Simulation summary

In2TeS4 (I4/m, tetragonal)
functional: mBJ
m_h* (harmonic average over directions): 2.794 m_e

InHgRbF6 (P312, trigonal)
functional: DFT-PBEsol
remark: doubtful
m_h* (harmonic average over directions): 7.555 m_e

Hf2LaNaO6 (R3, rhombohedral)
functional: rev-vdW-DF2
remark: doubtful
m_h* (harmonic average over directions): 3.193 m_e

Mg3BaO4 (Cmmm, orthorhombic)
functional: mBJ
m_h* (harmonic average over directions): 1.181 m_e

Al4PAs3 (P3m1)
functional: DFT-PBEsol
m_h* (harmonic average over directions): 0.315 m_e
G_H: 39.48 GPa
VRH-averaged elastic modulus E: 100.9 GPa
single-crystal elastic constant C11: 134.0 GPa
single-crystal elastic constant C12: 52.85 GPa

CaSeO4 (calcium selenate) (I41/amd, tetragonal)
functional: DFT-PBEsol
remark: doubtful
m_h* (harmonic average over directions): 3.383 m_e

InPO4 (indium phosphate) (I-4, tetragonal)
functional: MGGAC
remark: doubtful
m_h* (harmonic average over directions): 5.095 m_e

LiScRhAs (F-43m)
functional: mTASK
m_h* (harmonic average over directions): 0.223 m_e